cadmium telluride, complex formed by a Cl-for-Te substitution and a Cd vacancy (ClTe–VCd), charge state -1, C_3v symmetry / PBEsol at r2SCAN's lattice / average Cl–Cd bond length (3 bonds of the defect Cl, 64-site supercell, single k-point): 2.761 angstrom